gas-phase Ru(CH2CHCHCH2)(CO)2 + SiH2Cl2 → Ru(CH2CHCHCH2)(SiH2Cl)Cl(CO)2 oxidative addition transition state, on the singlet potential energy surface by ωB97X-D3(BJ) -> Si···Cl separation in the bond undergoing cleavage 2.17 Å, Mayer bond order (MBO) of the Si–Cl bond being broken 0.85, distance between the Ru and Si atoms of the bond being made 2.68 Å, Ru–Si Mayer bond order (forming bond) 0.35, distance between the Ru and Cl atoms of the bond being made 2.46 Å, Ru–Cl Mayer bond order (forming bond) 0.48
the gas-phase addition RuO4 + SiH2Cl2 → RuO3(SiH2ClO)Cl by ωB97X-D3(BJ) (remark: a species has a lower, rearranged form) -> d(Si–Cl) of the broken bond in the product 5.38 Å, residual Si···Cl Mayer bond order in the product after cleavage of that bond 0.00, r(Ru–Cl) for the bond formed in the product 2.35 Å, Mayer's bond order for the new ruthenium-chlorine bond in the reaction product 0.97, r(Si–O) for the bond formed in the product 1.64 Å, Mayer's bond order for the new silicon-oxygen bond in the reaction product 1.11
the transition state of the gas-phase reaction HfCl4 + cyclo[CH2SiH2CH2SiH2] → Hf(CH2SiH2CH2SiH2Cl)Cl3, singlet path; second reactant: a molecular model of a carbosilane ring of two Si; surface modeled: a low-k organosilicate by ωB97X-D3(BJ) (remark: another of the model's groups binds in the highest saddle, which may lie too low) -> distance between the Si and Cl atoms of the bond being made 2.31 Å, Si–Cl Mayer bond order (forming bond) 0.70
transition-state structure for vapor-phase formation of Mo(OH)Cl4 and SiCl(OSiH3)3 from MoCl5 and Si(OH)(OSiH3)3, doublet path; second reactant: a molecular model of a lone silanol; surface modeled: silica by ωB97X-D3(BJ) -> distance between the Si and Cl atoms of the bond being made 2.33 Å, Si–Cl Mayer bond order (forming bond) 0.58
gas-phase silylation TS for HfCl4 + Si2H6 → Hf(SiH3)Cl3 + SiH3Cl, on the singlet potential energy surface by ωB97X-D3(BJ) -> distance between the Si and Cl atoms of the bond being made 2.20 Å, Si–Cl Mayer bond order (forming bond) 0.82
transition state of the gas-phase reaction SiCl3(CH2CH2CH3) + Si(OH)3(Si(OH)3) → Si(OH)3(SiCl2(CH2CH2CH3)) + SiCl(OH)3, singlet path; second reactant: a molecular model of an oxygen vacancy, which is an Si-Si bond; surface modeled: silica by ωB97X-D3(BJ) (remark: another of the model's groups binds in the highest saddle, which may lie too low) -> distance between the Si and Cl atoms of the bond being made 2.94 Å, Si–Cl Mayer bond order (forming bond) 0.20
transition state for the gas-phase ligand-exchange reaction SiCl(CH3)3 + BH3 → SiH(CH3)3 + BH2Cl, on the singlet potential energy surface by ωB97X-D3(BJ) -> Si···Cl separation in the bond undergoing cleavage 2.40 Å, Mayer bond order (MBO) of the Si–Cl bond being broken 0.54, B···H separation in the bond undergoing cleavage 1.24 Å, Mayer bond order (MBO) of the B–H bond being broken 0.65, distance between the Si and H atoms of the bond being made 1.86 Å, Si–H Mayer bond order (forming bond) 0.30
gaseous SiCl3(NEt2)⁺, doublet, cation of: trichloro(diethylamino)silane by ωB97X-D3(BJ) -> centre-to-ligand Si–Cl distance 1.995 Å, Si-N internuclear distance 1.822 Å, Cl-Si-Cl bond angle (min.) 113 deg, max. bond angle Cl-Si-Cl 114 deg, minimum bond angle θ(Cl–Si–N) 103 deg, widest Cl–Si–N angle 107 deg
second transition state in the aqueous cleavage of the Si-Cl bond of SiH3-Cl by acid hydrolysis with H3O⁺, 3 further explicit waters, etchant at 1 mol/L, associative path; at this point: Si-Cl breaks and H transfer by B3LYP-D4/C-PCM -> internuclear distance of the scissile Si–Cl bond to the leaving group 2.807 Å, imag. freq. (abs. value) 538 1/cm
gas-phase ligand-exchange reaction SiCl4 + Si2H6 → SiHCl3 + SiH3SiH2Cl by ωB97X-D3(BJ) -> internuclear separation of the reacting Si–Cl bond in the first reactant 2.02 Å, Mayer bond order of the reacting Si-Cl bond in the first reactant 1.25, Hirshfeld charge of Si in the first reactant 0.34 e, reacting Si-H bond distance in reactant 2 1.49 Å, Mayer bond order (MBO) of the reactive Si–H bond in the second reactant 0.95, Hirshfeld charge of the reacting Si atom in the second reactant 0.2 e
the product complex of the gas-phase reaction WCl5 + SiH(NH2)3 → WHCl4 + SiCl(NH2)3, doublet; second reactant: a molecular model of a hydride on nitride; surface modeled: silicon nitride by ωB97X-D3(BJ) -> Si-Cl bond distance (bond that forms during the reaction) 2.04 Å, Mayer bond order of the Si–Cl bond formed in the reaction 1.18
gaseous SiCl(OSiH3)⁺, doublet, cation of: chloro(siloxo)silicon by ωB97X-D3(BJ) -> centre-to-ligand Si–Cl distance 1.972 Å, centre-to-ligand Si–O distance 1.546 Å, Cl-Si-O angle (at the central atom) 122 degrees
gas-phase reaction SiCl3(CH2CH2CH3) + Si(OSiH3)3 → SiCl2(CH2CH2CH3) + SiCl(OSiH3)3, second reactant: a molecular model of an E′ centre, which is a threefold Si with an unpaired electron; surface modeled: silica by ωB97X-D3(BJ) -> length of the newly formed Si–Cl bond in the second product 2.06 Å, Mayer bond order of the second product's new silicon–chlorine bond 1.12, Hirshfeld charge q(Si) at the reaction site of product 2 0.57 e
an intermediate of the gas-phase oxidative addition Pt(CH3)2 + SiH2Cl2 → Pt(SiH2Cl)(CH3)2Cl, singlet, with both the old and the new bonds by ωB97X-D3(BJ) -> scissile Si–Cl bond distance 2.10 Å, Mayer bond index of the Si-Cl bond that the reaction cleaves 1.03, Pt-Si bond distance (bond that forms during the reaction) 2.29 Å, Mayer bond order of the Pt–Si bond formed in the reaction 0.76, Pt-Cl bond distance (bond that forms during the reaction) 2.63 Å, Mayer bond order of the Pt–Cl bond formed in the reaction 0.20
the gas-phase reaction SiCl(CH3)3 + SiH3OSiOSiH3 → Si(CH3)3(SiCl(OSiH3)2), second reactant: a molecular model of a twofold Si, which is a silylene; surface modeled: silica by ωB97X-D3(BJ) -> internuclear separation of the reacting Si–Cl bond in the first reactant 2.08 Å, Mayer bond order of the reacting Si-Cl bond in the first reactant 1.09, Hirshfeld charge of Si in the first reactant 0.39 e
product complex that precedes separation into SiCl2(CH2CH2CH3) and SiCl(NH2)3 in the vapor-phase SiCl3(CH2CH2CH3) + Si(NH2)3 reaction, doublet; second reactant: a molecular model of a K centre, which is a threefold Si with an unpaired electron; surface modeled: silicon nitride by ωB97X-D3(BJ) -> scissile Si–Cl bond distance 4.54 Å, Mayer bond index of the Si-Cl bond that the reaction cleaves 0.00, Si-Cl bond distance (bond that forms during the reaction) 2.07 Å, Mayer bond order of the Si–Cl bond formed in the reaction 1.09
the gas-phase reaction SiCl3(CH2CH2CH3) + cyclo[NHSiH2NHSiH2] → SiCl2(CH2CH2CH3)(NHSiH2NHSiH2Cl), second reactant: a molecular model of a silazane ring of two Si; surface modeled: silicon nitride by ωB97X-D3(BJ) -> internuclear separation of the reacting Si–Cl bond in the first reactant 2.04 Å, Mayer bond order of the reacting Si-Cl bond in the first reactant 1.20, Hirshfeld charge of Si in the first reactant 0.36 e
the transition state of the gas-phase reaction SiCl3(CH2CH2CH3) + Si(OCH3)(OSiH3)3 → Si(OSiH3)3(OSiCl2(CH2CH2CH3)) + CH3Cl, singlet path; second reactant: a molecular model of a methoxy group; surface modeled: silica by ωB97X-D3(BJ) -> Si···Cl separation in the bond undergoing cleavage 3.43 Å, Mayer bond order (MBO) of the Si–Cl bond being broken 0.08, C···O separation in the bond undergoing cleavage 2.06 Å, Mayer bond order (MBO) of the C–O bond being broken 0.26, distance between the Si and O atoms of the bond being made 1.66 Å, Si–O Mayer bond order (forming bond) 0.98
gaseous SiCl2Br2⁺, doublet, cation of: dibromodichlorosilane by ωB97X-D3(BJ) -> centre-to-ligand Si–Cl distance 1.967 Å, centre-to-ligand Si–Br distance 2.235 Å, Br–Si–Br angle 81 deg, minimum bond angle θ(Br–Si–Cl) 113 deg, widest Br–Si–Cl angle 114 deg, Cl–Si–Cl angle 117 deg
transition-state structure for vapor-phase formation of HfHCl3 and SiCl(OSiH3)3 from HfCl4 and SiH(OSiH3)3, singlet path; second reactant: a molecular model of a hydride; surface modeled: silica by ωB97X-D3(BJ) (remark: another of the model's groups binds in the highest saddle, which may lie too low) -> distance between the Si and Cl atoms of the bond being made 2.32 Å, Si–Cl Mayer bond order (forming bond) 0.66
gas-phase reaction Si(CH3)2(N(CH3)2)2 + SiCl(OSiH3)3 → SiCl(CH3)2(N(CH3)2) + Si(OSiH3)3(N(CH3)2), second reactant: a molecular model of a chloride; surface modeled: silica by ωB97X-D3(BJ) -> Si–Cl internuclear separation for the new bond in the first-listed product 2.09 Å, Mayer bond order of the new Si-Cl bond in the first product 1.10, q_Si (Hirshfeld, product 1) 0.40 e, length of the newly formed Si–N bond in the second product 1.69 Å, Mayer bond order of the second product's new silicon–nitrogen bond 1.21, Hirshfeld charge q(Si) at the reaction site of product 2 0.57 e
the transition state of the gas-phase silylation RuCl2(CO)3 + Si2H6 → Ru(SiH3)Cl(CO)3 + SiH3Cl, singlet path by ωB97X-D3(BJ) -> distance between the Si and Cl atoms of the bond being made 2.25 Å, Si–Cl Mayer bond order (forming bond) 0.72
gas-phase reaction SiCl(CH3)3 + Si(NH2)(OSiH3)3 → Si(CH3)3(NH2) + SiCl(OSiH3)3, second reactant: a molecular model of an amino group on oxide; surface modeled: silicon oxynitride by ωB97X-D3(BJ) -> internuclear separation of the reacting Si–Cl bond in the first reactant 2.08 Å, Mayer bond order of the reacting Si-Cl bond in the first reactant 1.09, Hirshfeld charge of Si in the first reactant 0.39 e, reacting Si-N bond distance in reactant 2 1.70 Å, Mayer bond order (MBO) of the reactive Si–N bond in the second reactant 1.31, Hirshfeld charge of the reacting Si atom in the second reactant 0.58 e
transition-state structure for vapor-phase formation of Si(CH3)3(NH2) and SiCl(NH2)3 from SiCl(CH3)3 and Si(NH2)4, singlet path, step 1 of 2; second reactant: a molecular model of an amino group; surface modeled: silicon nitride by ωB97X-D3(BJ) -> scissile Si–Cl bond distance 2.32 Å, Mayer bond index of the Si-Cl bond that the reaction cleaves 0.73, scissile Si–N bond distance 1.81 Å, Mayer bond index of the Si-N bond that the reaction cleaves 0.90, Si-N bond distance (bond that forms during the reaction) 2.07 Å, Mayer bond order of the Si–N bond formed in the reaction 0.60